Computed values

- (100) ScF3 at the fivefold site, ligand transfer F* + BCl3 → Cl* + BFCl2, which hands Cl to a top Sc atom (originally bonded to 5 F), 1.62 nm² cell: r²SCAN+rVV10 (remark: this method missed its lab check on barriers; a higher saddle may lie on the way; a lower path may exist; the saddle covers only part of the step) barrier for the reverse step, starting from the adsorbed products 0.83 eV
- a Si dangling bond (backed by two Si and one O) near the interface of HfO2/SiO2 on Si(001), 0.6 Å into the Si from interface 1, the upper (001) face of Si against SiO2, total charge 0, reaction: Si• + NH3 → Si-NH2 + H: HSE (remark: one path at one site in one model; the bonds that change differ from those named; the released atom ends up bonded, not free; may include a change elsewhere in the stack; the products have a lower arrangement; not checked against measurements) ETS − EFS 0.86 eV
- H-terminated Ge(100)-(2×1) (one H per dimer atom), etch step (*Ge)GeF3 + H2O(g) → *GeH + GeF3(OH)(g) (H2O breaking the last Ge-Ge back bond; once the site has reacted with 2 HF), 1.28 nm² cell: HSE06-D3(BJ)//r²SCAN+rVV10 with a ωB97M-V cluster correction (remark: r2SCAN+rVV10 missed its lab check on barriers; may include the relief of strain in an etched pit) ΔE‡_rev (adsorbed products → TS) 2.06 eV
- clean α-Al2O3(0001) surface, ligand transfer O* + CCl4 → O-CCl3* + Cl*, which hands Cl to a top Al atom (originally bonded to 3 O), 1.37 nm² cell: r²SCAN+rVV10 (remark: not checked against measurements; other bonds change too; the saddle may be that of another motion) Eb,rev 2.61 eV